Computed values

| Compound | Case | Functional | Remark | Au 4f7/2 binding energy (referenced to the Fermi level, calibrated to one measured line) [eV] | Au 4f7/2 binding energy shift relative to the substrate peak [eV] | Initial-state contribution to the Au 4f7/2 core-level shift relative to the substrate peak [eV] | Final-state contribution to the Au 4f7/2 core-level shift relative to the substrate peak [eV] |
|---|---|---|---|---|---|---|---|
| adsorbate-free Au(111) | surface Au atom (bonded to 9 Au, and to N of the adsorbate; 0.2 Å above the adsorbate-free surface's top heavy atom; one of 2 alike) beside the adsorbed product of the step SiMe3(NMe2) → SiMe3* + NMe2*, θ = 0.86 nm⁻² | r2SCAN ΔSCF on r2SCAN+rVV10 geometries | its lab check passed, but had no case like this; the real surface's full reconstruction is left out; the product may have lower forms | 83.45 | -0.49 | -0.38 | -0.11 |